First-principles data

Formula & Space group & Case & Functional & Remark & CBM effective mass [m₀] \\
\hline
Pb$_3$Si$_2$GeCl$_{18}$ & R32, rhombohedral & - & LDA & - & 4.03 \\
Na2CoSnO4 & C2/m & - & r2SCAN & - & 0.36 \\
Bi$_3$SbTe$_6$ & Pm, monoclinic & freestanding sheet, thickness 1 layer & r2SCAN+D3(BJ) & - & 0.11 \\
Mg4Si3GeN8 & P1 & - & PBEsol & - & 0.32 \\
RbBa2PCl2 & P-6m2 & - & PBEsol & - & 0.35 \\
Ge2Sb4SeTe7 & Cm & - & r2SCAN & doubtful: the gap is so narrow that the bands may be inverted & 0.19 \\
Ga$_3$In$_3$Se$_2$Te$_4$ & Cm, monoclinic & - & LDA & - & 0.19 \\
AlInScN$_3$ & Imm2, orthorhombic & - & PBE & doubtful & 0.23 \\